Calculated properties

Task: estimate the r²SCAN result for neutral nitrogen in an interstitial position (N_i) in C15 Laves phase BaPd2 (24-atom cell, Pd-rich) (remark: doubtful).
Answer: formation enthalpy 1.16 eV

Q: What does PET-MAD-S 1.6 (machine-learned potential) give for a neutral vacant nitrogen site (Va_N) (site 4 of 4) in monoclinic Hf5ZrN6 (P2/m) (24-atom cell, from the pure elements)?
A: The formation enthalpy is 3.22 eV.